Calculated properties

Calculations on S2 Se3 Te1 Zn6 [P3m1] with PET-OMat-S (machine-learned potential) yield an atomic volume of 23.4 Å3/atom.
Calculations on RbSr2O6At [R-3] with HSE06 yield a calculated E<sub>gap</sub> of 3.14 eV.
With WC, we obtain for Mg2HfZr3In6 [I4mm] a DOS near E<sub>F</sub> (about ±0.4 eV) of 0.578 states/eV per atom.
Calculations on Cs1 Li1 Se1 [P4<sub>2</sub>/mmc] with HSE06 yield a calculated minimum direct band gap of 2.172 eV and a directionally averaged hole effective mass (harmonic mean) of 1.669 mₑ.